{"formula": "Si2N2O", "sg": "Cmc2_1", "case": "Si2N2O-type (a > b > c), shear in the [110] direction on the (001) plane, remaining stresses relaxed to zero", "xc": "DFT-r2SCAN", "initial shear modulus [GPa]": 76}